{"compound": "Mg2CdZnSe4", "space_group": "Cm", "method": "PBEsol", "low-frequency dielectric constant": 8.8}